DFT results

compound	method	remark	vacancy formation energy of Nb [eV]	SIA formation energy of Nb [eV]
Nb self-diffusion in bulk bcc Nb	DFT-PBEsol	the same calculation in r2SCAN missed its lab check	2.87	4.25